First-principles data

antiparallel bilayer of CdI2-type ZnCl2 on GaS midway between AbbA BaC and AbbA CbA stacking, site letters run upward, cations lowercase and anions uppercase, layers constrained to equal in-plane lattice constants / optB86b-vdW (remark: not checked against measurements) / ΔE vs. AbbA BaC stacking 11.00 meV per unit cell / vertical distance between the nearest atomic planes of adjacent layers 3.215 Å / potential step ΔV (upper minus lower vacuum) 71.5 mV
gallium antimonide (GaSb), O-on-Sb substitution, 1×10²⁰ cm⁻³ defects in the -1 charge state, O displaced from the lattice site on relaxation, without phonon–carrier scattering / r²SCAN + T-matrix and Boltzmann transport (remark: this method missed its lab check on dopants that give free carriers; the defect's scattering is probably a little low) / mode-averaged phonon-defect scattering rate at ν = 0.5 THz 0.43 ns⁻¹ / mode-averaged phonon-defect scattering rate at ν = 1 THz 11 ns⁻¹ / mode-averaged phonon-defect scattering rate at ν = 1.5 THz 61 ns⁻¹ / mode-averaged phonon-defect scattering rate at ν = 2 THz 110 ns⁻¹ / mode-averaged phonon-defect scattering rate at ν = 3 THz 44 ns⁻¹
O interstitial near the amorphous ZrO$_{2}$/amorphous SiO$_{2}$ interface, 0.6 Å inside a-ZrO$_{2}$ from interface 1, coordinated by 2 O (q = +2) or by 2 Si and 1 Zr (q = -2) / HSE (remark: one site in one model; a metastable level; includes a wider rearrangement of the stack; the defect moves or rebonds away from this site; not converged with the cell's size; its depth differs with its charge; this method missed its lab check) / E(0/-1) − E$_{V}$, with E$_{V}$ of amorphous ZrO$_{2}$ 2.30 eV / E$_{CBM}$(a-ZrO$_{2}$) − ε(0/-1) 2.76 eV / E(0/-1) − E$_{V}$, with E$_{V}$ of amorphous SiO$_{2}$ 3.06 eV / E$_{CBM}$(a-SiO$_{2}$) − ε(0/-1) 4.41 eV
amorphous Ga-Zn oxide (Ga:Zn = 1:5), Zn atom (bonded to 5 O; 3.45 Å from the defect) at an O vacancy holding one H (charge +1; as H on metal; the missing O was bonded to 1 Ga and 3 Zn; nearest metals Ga at 1.7 Å, Zn at 2.0 Å, Zn at 2.3 Å, Zn at 2.4 Å and Zn at 3.4 Å) / r²SCAN (remark: not checked against measurements; a learned potential made the glass; without the cell's charged background, about 0.2 eV higher per unit of positive charge; with the core hole its sign may differ) / Zn 1s BE shift (initial state only) vs. mean Zn BE of the defect-free film -0.41 eV / defect-induced initial-state shift in the Zn 1s binding energy of the same atom 0.04 eV
indium(III) phosphide (InP), Hg-on-In substitution, charge -1, atom: In with 4 P at 2.53 to 2.57 Å, 4.2 Å from the defect / r²SCAN / ground-state Bader charge of In 0.82 e / In Bader charge variation ΔQ with respect to the perfect lattice 0.00 e
amorphous phase of In-Ga-Zn-O with 2:1:2 cation stoichiometry, In atom (neighbours O at 2.04, 2.06, 2.18, 2.19 and 2.22 Å; nearest metal Zn at 3.12 Å; 2.68 Å from the defect) at interstitial H (charge +1; as a hydroxyl; nearest metals Zn at 2.5 Å, In at 2.7 Å, Zn at 2.7 Å, In at 2.8 Å and In at 3.5 Å) / r²SCAN ΔSCF (remark: not checked against measurements; a learned potential made the glass; includes a lasting rearrangement of the glass; without the cell's charged background, about 0.2 eV higher per unit of positive charge) / indium 3d core-level binding energy minus its mean value in the film without defects 0.42 eV
dissociation of Al(N(CH$_{3}$)$_{2}$)3* into Al(N(CH$_{3}$)$_{2}$)2* and N(CH$_{3}$)$_{2}$* on Al-terminated NiAl(100) / rev-vdW-DF2 / Al-N bond length in the transition state (breaking bond) 3.28 Å / ν$_{imag}$ of the transition state (magnitude, slab frozen) 73 cm⁻¹ / net charge on the adsorbate at the saddle point (Bader partitioning) -1.51 e / ZPE difference between transition state and initial state -0.04 eV
BN (F-43m), B on N's site, charge +1, spin 1/2, about Cs symmetry, nucleus: B with 3 N at 1.52 to 1.54 Å and 1 B at 1.73 Å, 1.73 Å from the atom with the most spin / HSE (remark: the ground state is unsure; in a test radical the isotropic part was over 25% off the all-electron value) / smallest-magnitude ¹¹B A-tensor principal component 33.0 MHz / middle ¹¹B hyperfine tensor eigenvalue (ordered by magnitude) 33.3 MHz / largest-magnitude principal value of A(¹¹B) 103 MHz / core-polarization contribution to the ¹¹B isotropic hyperfine coupling constant -26.2 MHz
the reaction Rh(CH2CHCH2)3* + O* → Rh(CH2CHCH2)2(CH2CHCH)* + OH* on Rh(211) precovered with 7.9 O per nm², 1.78 nm² cell / harmonic transition-state theory on RPBE//rev-vdW-DF2 (remark: the layer rearranges into a higher form than its reference, and a lower one may exist; the barrier may be far too high, as the path may not begin at the reactant's lowest pose; may be too fast, as any rise to the separated fragments isn't counted) / log10 of the forward rate constant in site⁻¹ s⁻¹ at 200 °C and unit coverages -3.3 / log10 of the forward rate constant in site⁻¹ s⁻¹ at 300 °C and unit coverages -0.5 / log10 of the forward rate constant in site⁻¹ s⁻¹ at 400 °C and unit coverages 1.5
gas-phase ligand exchange Ir(EtCp)(cod) + AlCl3 → Ir(cod)Cl + Al(EtCp)Cl2, cod: 1,5-cyclooctadiene / ωB97X-D3(BJ) / length of the first reactant's iridium–carbon bond undergoing reaction 2.21 Å / Mayer bond order (MBO) of the reactive Ir–C bond in the first reactant 1.95 / Hirshfeld charge of Ir in the first reactant 0.19 e / length of the aluminum–chlorine bond that reacts in the second reactant 2.07 Å / Mayer bond order of the reacting Al-Cl bond in the second reactant 1.27 / Hirshfeld partial charge on the Al atom of the second reactant 0.54 e
interstitial C near the interface of nitrided SiO2 on 4H-SiC(11-20), 0.1 Å into the amorphous SiO2 from interface 2, bonded to 1 H + 1 N + 1 Si at charge +2, bonded to 1 O + 2 Si at charge -2 / TASK (remark: one site in one model; shallow levels aren't counted; the defect moves or rebonds away from this site) / thermodynamically stable charge state over the entire 4H-SiC band gap 0.00 e
Ge-centred dangling bond with Si₂Ge back-bonds near the SiO$_{2}$/Si$_{0.75}$Ge$_{0.25}$(001) interface with Si$_{0.75}$Ge$_{0.25}$ at its own relaxed lattice constant, 0.9 Å into the Si0.75Ge0.25 from interface 1, total charge 0, reaction: Ge• + HCl → Ge-Cl + H / HSE (remark: one path at one site in one model; the released atom ends up bonded, not free; an end point may not be fully relaxed; the climb out of an intermediate well exceeds this barrier; more than one step, with one saddle converged; the path dips below its start; not checked against measurements) / forward activation energy 0.44 eV
W_6 supported on adsorbate-free hexagonal-phase La$_{2}$O$_{3}$(0001), non-reacted adsorption configuration / r²SCAN+rVV10 (remark: this method missed its lab check; rests on an intact structure that is metastable against reacting with the surface; the flat form isn't level) / energy of the heaped or upright form relative to the flat-lying form -0.87 eV
cubic yttria (Ia$\bar{3}$, no. 206), vanadium-on-Y substitution, on Y bonded to 6 O at 2.28 Å on average, magnetization 2 μB per cell at charge 0 and 3 μB per cell at charge -1 / HISS (remark: such values missed their lab check) / E$_{em}$^vert (e⁻ capture, initial q = 0) 0.50 eV / vertical absorption energy for exciting an electron from the defect at charge -1 to the conduction band 3.31 eV
oxygen vacancy (V_O) close to the interface between amorphous HfO$_{2}$ and amorphous Al$_{2}$O$_{3}$, in the amorphous Al$_{2}$O$_{3}$, 5.0 Å away from interface 1 / r²SCAN (remark: one site in one model; shallow levels aren't counted; includes a wider rearrangement of the stack; a lower state of another sort isn't counted; a lower structure may be missing) / preferred charge state for a Fermi level at the valence band top of amorphous HfO$_{2}$ 2 e / charge state of lowest formation energy at the conduction band minimum of amorphous HfO$_{2}$ 0.00 e
one H2 molecule on free-standing monolayer 1H-MoTe2 with one Te vacancy in the upper face / r²SCAN+rVV10 (remark: r2SCAN+rVV10 missed its lab check on the few such cases measured; the molecule can also react with the sheet) / signed depth of the upper-side physisorption well (negative if bound) -0.078 eV